First-principles data

hexagonal MoPt3 in P63/mmc, No. 194; HSE06 hybrid DFT; density of states N(E) averaged over approximately E_F ± 0.4 eV 0.507 states/eV per atom
monoclinic SrRu2S4O2 in C2, No. 5, biaxial ε_∥ = -2%, (001) plane; AM05; density of states N(E) averaged over approximately E_F ± 0.2 eV 0.568 states/eV per atom
InFeF6 in P-1, -0.5% uniaxial strain along [11-20]; r2SCAN+rVV10; total magnetic moment per atom 0.00 μB per atom
Rh2IrSb in I4/mmm, on the lattice of Rh2CoSb; TASK; calculated E_gap 0.00 eV
cubic Rb6OTe2 in Fm-3m, No. 225; DFT (PBEsol); formation energy from the elements -1.01 eV/atom
PrYO2 in R-3m; MACE-MPA-0 (machine-learned potential); lowest zone-center optical phonon frequency (negative if imaginary) 87.44 1/cm
rhombohedral Ti2CO in R3m, No. 160; OFR2; volume 10.0 A^3/atom
orthorhombic ordered CsCuS0.5Se0.5 in Amm2, No. 38; MACE-MPA-0+D3(BJ) (machine-learned potential); Voigt–Reuss–Hill shear modulus 7.25 GPa; VRH Young's modulus 19.30 GPa; Poisson's ratio (Voigt–Reuss–Hill average) 0.330; polycrystalline longitudinal elastic wave velocity v_l 2.637 km s⁻¹; polycrystalline shear wave velocity 1.327 km s⁻¹; elastic-constant Debye temperature T_D 136.9 K
orthorhombic ordered Sc0.25Al0.75N in Amm2, No. 38, -2.4% strain along [010], no Poisson relaxation; WC; calculated min. direct gap 3.153 eV
orthorhombic Sn2Ge5C in Cmm2, No. 35, biaxial ε_∥ = +0.8%, (100) plane; r2SCAN meta-GGA (remark: without LO-TO splitting); top zone-centre optical mode 483 1/cm
tetragonal La3ZnCd2 in P4/mmm, No. 123; PET-MAD-S 1.6 (machine-learned potential); formation energy from the elements -0.35 eV/atom
monoclinic SrMgPO4F in C2/c, No. 15; DFT-LDA (remark: doubtful); m_h* (harmonic average over directions) 2.653 m_e